Calculated properties

double perovskite Mn2NdBaO6
functional: r2SCAN+U
K0: 178 GPa

monoclinic ZnCu4Pd (C2/m, no. 12)
functional: r²SCAN
average interband ε₂ between 800 and 2500 nm: 29